Simulation summary

KTlAl2Br8 in R-3 by r2SCAN+rVV10 → electron effective mass 2.60 m₀
Na<sub>2</sub>NpPb<sub>3</sub>S<sub>6</sub> in C2/m by r2SCAN+rVV10 → electron effective mass 7.10 m₀
F<sub>6</sub>OZn<sub>4</sub> in P4<sub>2</sub>/nmc by r2SCAN → electron effective mass 0.41 m₀
CoO<sub>6</sub>SrW in C2 by r2SCAN+U → electron effective mass 16.00 m₀
quartz-type boron phosphate in P3<sub>1</sub>21 by r2SCAN → electron effective mass 0.56 m₀
Bi<sub>2</sub>O<sub>9</sub>PaRb<sub>3</sub> in P-3m1 by r2SCAN → electron effective mass 0.21 m₀
RbCuTeBr6 in C2 by r2SCAN+rVV10 → electron effective mass 3.90 m₀
Co<sub>2</sub>F<sub>3</sub>O in C2/m by r2SCAN+U → electron effective mass 8.00 m₀
FLuO<sub>3</sub>Se in P2<sub>1</sub>/m by r2SCAN → electron effective mass 1.70 m₀
KCrH4 in P-1 by r2SCAN → electron effective mass 4.10 m₀
AlTe (aluminum monotelluride) in P-3m1 by r2SCAN+rVV10 → electron effective mass 0.41 m₀
BrClNi in Pmn2<sub>1</sub> by r2SCAN+U+rVV10 → electron effective mass 4.50 m₀
Br<sub>6</sub>CsMgTl in P312 by r2SCAN+rVV10 → electron effective mass 1.10 m₀
GeK<sub>2</sub>O<sub>2</sub>S in C2/m by r2SCAN → electron effective mass 0.47 m₀
Cl<sub>8</sub>Li<sub>5</sub>Ti in Cmmm by r2SCAN+U → electron effective mass 31.00 m₀
BaO<sub>6</sub>PbSi<sub>2</sub> in Cmcm by r2SCAN → electron effective mass 0.89 m₀
Br<sub>8</sub>Fe<sub>7</sub>O<sub>18</sub>Sb<sub>10</sub> in P-1 by r2SCAN+U+rVV10 → electron effective mass 1.80 m₀
Eu<sub>2</sub>I<sub>2</sub>Te in R-3m by r2SCAN+rVV10 → electron effective mass 0.57 m₀
La6Al2GeS14 in P3 by r2SCAN → electron effective mass 2.50 m₀
GaI<sub>4</sub>LiNa<sub>2</sub> in P2/m by r2SCAN+rVV10 → electron effective mass 0.48 m₀
LiN<sub>2</sub>O<sub>6</sub>Tl in C2/c by r2SCAN → electron effective mass 4.10 m₀
B<sub>5</sub>CdEuO<sub>10</sub> in P2<sub>1</sub>/c by r2SCAN → electron effective mass 28.00 m₀
BaTiF6 in R-3m by r2SCAN → electron effective mass 11.00 m₀
Ag<sub>6</sub>F<sub>12</sub>Os in R-3 by r2SCAN → electron effective mass 38.00 m₀